First-principles data

[LDA] Rb2YScS4, (11-20) film, about 8 Å thick, with Na for the outermost Rb: electron affinity = 2.38 eV
[HSE06] LuCuO3 (Pnma), (100) surface, 6.1 Å film: mean distance to the nearest neighbour = 1.883 Å, distance between the film's outermost nuclei = 4.811 Å, shortest distance between two atoms = 1.799 Å
[PBEsol] triclinic IrBiO4 (P-1), neutral Bi vacancy (V_{Bi}), supercell size: 36 atoms: density of states within about 0.4 eV of the Fermi level = 0.629 states/eV per atom
[PBEsol] Cr2GaC MAX phase (P63/mmc): density of states within about 0.4 eV of the Fermi level = 0.896 states/eV per atom
[HSE06] orthorhombic Cd5S2Te3 (Imm2), neutral Cd vacancy (V_{Cd}) (next to 4 Te), supercell size: 30 atoms (remark: doubtful: the run may have ended in a false, metastable or unconverged electronic or spin state): calculated gap between filled and empty levels = 0.000 eV
[PET-MAD-S 1.6+D3(BJ) (machine-learned potential)] trigonal SrMg2F6 (P-31m): bulk modulus = 78 GPa
[MGGAC] fluorite-type AuIn2(311) surface, 7.9 Å slab: density of states within about 0.2 eV of the Fermi level = 0.442 states/eV per atom
[r²SCAN+D3(BJ)] rhombohedral NbS2 (R-3m), nanosheet, 2-layer slab: work function = 5.42 eV
[HSE06+D3(BJ)] monoclinic Sn3PtS5Se3 (Pm), S-site Cl (Cl_{S}) (site 1 of 5), substitution level 1/10: calculated widest gap near the Fermi level = 1.126 eV, calculated gap between filled and empty levels = 0.000 eV
[HSE06] L12 TiPt3, Ti-site Cu (Cu_{Ti}), substitution level 1/8 (remark: doubtful): density of states within about 0.4 eV of the Fermi level = 0.316 states/eV per atom
[mBEEF] orthorhombic Mg2SiO4 (Cmc21), Si-site Mo (Mo_{Si}), substitution level 1/6 (remark: doubtful: differences from other cells or methods may come from unequal k-meshes, smearings or other settings): largest spin moment on one atom = 1.667 μB
[LDA] trigonal Ba3Zr2TaO9 (P-3m1), neutral Ba-on-Zr antisite (Ba_{Zr}), relative to the pure elements, supercell of 30 atoms (remark: doubtful: it includes the strain energy of another functional's geometry): formation energy = 2.43 eV
[r²SCAN] In2Ga2N3As (Cm): density of states within about 0.4 eV of the Fermi level = 0.100 states/eV per atom
[r²SCAN] monoclinic Sc8As3Se4 (C2/m), Se-site S (S_{Se}) (site 1 of 3), 12.5% S-doped: lattice constant a = 10.78 Å, lattice constant b = 10.80 Å, lattice constant c = 7.617 Å, mean distance from the doped site to its 6 nearest neighbours = 2.682 Å, change in volume per atom = -0.950 %
[r²SCAN+D3(BJ)] monoclinic VSn2S4Se2 (C2/m), nanosheet, 1 ML: magnetic moment = 0.11 μB/atom
[HSE06] tetragonal RuRh4(001) surface (I4/m), 7.5 Å slab: work function = 5.22 eV